DFT results

According to HSE06-D3(BJ)//r2SCAN+rVV10, the etch step F2(g) → F (on a further Ge) + F (on the site's neighbour Ge and the site's own Ge), with the surface's Ge-Ge (the named bond) parted (the first reaction of F2 near the Ge-Ge back bond of (*Ge)2GeF2; once the site has reacted with 1 HF) on Ge(111), with one H on each top Ge atom (1.25 nm² cell) (remark: not checked against measurements) has a reaction energy (from the separated reactants to the product) of -4.24 eV. According to RPBE//r2SCAN+rVV10, the reaction Cl* + H* → HCl(g) (recombinative desorption) at the two atoms of one dimer (Ge-Cl and Sn-H) on Cl/Ge(001)-(2×1), Cl-covered everywhere but the reaction site (A = 2.56 nm² per surface cell) (remark: not checked against measurements) has a reaction energy (to the separated products) of 0.72 eV, a reaction energy (to the adsorbed products, before desorption) of 0.51 eV and a desorption energy of the gaseous product of 0.21 eV.